First-principles data

CaPbS2 in R-3m
functional: HSE06@PBE
theoretical bandgap: 2.35 eV

TaNbSe2Te2 in P-6m2, Sb substituting for Se, 1 in 8
functional: PBE+D3(BJ)
lattice parameter a: 3.549 angstrom
unit cell dimension c: 13.03 angstrom
⟨dNN⟩ (dopant site, 3-fold coordination): 2.805 angstrom
volume change per atom: 1.752 %

ordered Ta0.5Nb0.5Se4(110) slab in P422, 8.3 Å film
functional: PET-OMat-S (machine-learned potential)
γ_surf: 0.02 J m⁻²

YAlO3 in R-3c, (11-20) surface, 5.3 Å film
functional: HSE06@PBE
theoretical bandgap: 5.53 eV

ordered CdTe0.25Se0.75 in P-43m
functional: PET-OMat-S+D3(BJ) (machine-learned potential)
maximum zone-centre vibrational frequency of the computational cell: 177.5 cm^-1
ΔE_mix vs. F-43m CdTe and F-43m CdSe: 8.935 meV per atom

Ge3Sn2SiN8 in Pm
functional: DFT (PBEsol)
ΔE_mix vs. Pm Ge3Si3N8 and Pm Ge3Sn3N8: 12.68 meV per atom

MgO3Zn2(100) slab in Cmc21, 9.7 Å film
functional: rigid-ion Morse (force field)
γ_surf: 1.28 J m⁻²

N3Ti2Zr(001) slab in Immm, 9.3 Å film
functional: DFT (PBE)
work function: 3.35 eV